First-principles data

## Hg4Zn6Te5SSe4 in Pm
DFT (PBE) results
Hg2Zn3S3Se2–Hg2Zn3Te3Se2 mixing energy (R3m endmembers as reference): 6.088 meV atom⁻¹